compound & space group & case & theory & energy of adsorption of OH from the Heyd–Scuseria–Ernzerhof (HSE06) functional [eV] \\
\hline
Nb$_{16}$Ba$_{3}$O$_{23}$ & Cmmm & (010) surface plane & the study of adsorption in HSE06 (starting from r²SCAN's structures) & -0.43 \\